Calculations on atomic Cl adsorbed on bare 4H-SiC(11-20) (adsorbate loading of 0.93 per nm²) with r2SCAN+rVV10 yield a shortest bond from adsorbate Cl to surface Si of 2.06 Å.
Calculations on atomic Cl on Si-precovered Rh(111) (15.9 Si/nm²) (cell cross-section 1.01 nm^2) with rev-vdW-DF2 yield a shortest bond from adsorbate Cl to surface Si of 2.12 Å.